monoclinic (P21/c) Hf0.75Zr0.25O2 with Ga on 12.5% of the cation sites and compensating vacancies on 3.12% of the O sites, stress-free, one quasi-random Hf21Zr7Ga4O62 cell by GGA-PBEsol (remark: not checked against measurements) => min(a<sub>pc</sub>, b<sub>pc</sub>, c<sub>pc</sub>) 5.109 Å, intermediate axis length of the pseudocubic unit cell 5.118 Å, max(a<sub>pc</sub>, b<sub>pc</sub>, c<sub>pc</sub>) 5.300 Å
β-Si<sub>3</sub>N<sub>4</sub>(0001) with 6.0 NH<sub>2</sub>/nm² and 6.0 NH/nm², band of the wag of NH2 bonded to Hf and Si (mixed with the twist of NH2 bonded to Hf and Si; antisymmetric Si-N stretch of N bonded to Hf and two Si; the 2nd highest in wavenumber of 4 such; one mode per cell) at the reacting site after the step N-H* + HfI4 → N-HfI3* + HI, 1.5 nm² per periodic cell by r²SCAN+rVV10 (remark: such values missed their lab check in r2SCAN+rVV10; the product may have lower forms) => harmonic frequency 1041 cm-1